Computed values

VCoP2S6 (space group C2) was studied in r2SCAN+rVV10, where its maximum site-projected spin moment equals 2.174 μB.